1. Ir₅Ni (P4/mmm, no. 123): r²SCAN lowest optical phonon at the zone centre (negative if imaginary) 81.01 cm⁻¹
2. RuPdAl2 (Fm-3m): DFT-LDA density of states within about 0.2 eV of the Fermi level 0.344 states/eV per atom, mean Fermi velocity 5.075 10⁵ m/s
3. Ag2CdI4 (P-42m): DFT-LDA energy of formation -0.62 eV per atom
4. trititanium aluminide (Pmmn, no. 59): r²SCAN density of states within about 0.2 eV of the Fermi level 0.816 states/eV per atom
5. Si₅CGe₄ (R3m, no. 160), -2% strain applied along the [0001] axis: r²SCAN lattice constant a 3.790 Å, lattice constant c 45.44 Å, density 3.904 g/cm³, mean distance to the nearest neighbour 2.239 Å, shortest distance from Ge to its first shell of neighbours 2.335 Å, longest distance from Ge to its first shell of neighbours 2.361 Å
6. In₄Bi (P3̄m1, no. 164): GGA-PBEsol calculated band gap 0.00 eV
7. BaBi₂B₂O₇ (R32, no. 155): r²SCAN hole mass (harmonic mean over directions) 1.320 m_e
8. CdInPS (R3m, no. 160), +1.2% strain applied along the [0001] axis: r²SCAN calculated smallest direct gap 1.079 eV